At the r²SCAN on HSE06 geometries level, silver incorporated on the gallium sublattice in hexagonal gallium nitride (charge +1, spin 3/2, about C3v symmetry, nucleus: Ga with 4 N at 1.93 to 1.96 Å, 3.24 Å from the atom with the most spin, mean of 3 alike) shows a ⁶⁹Ga nuclear quadrupole coupling eQV_zz/h of 10.5 MHz and a spin density integrated over the atom's Voronoi cell of -0.001 electrons.

According to PBEsol on HSE06 geometries, manganese incorporated on the gallium sublattice in monoclinic gallium oxide (charge -1, spin 5/2, on the Ga site with 6 O at a mean 2.00 Å, about Cs symmetry, nucleus: Ga with 4 O at 1.84 Å, 3.49 Å from the atom with the most spin, mean of 2 alike) has a ⁶⁹Ga nuclear quadrupole coupling eQV_zz/h of -15.2 MHz and a spin density integrated over the atom's Voronoi cell of 0.004 electrons.